1. chromium aluminum carbide (space group R-3m): r²SCAN spectral width of the indefinite-permittivity range 0.00 eV, average interband ε₂ between 800 and 2500 nm 38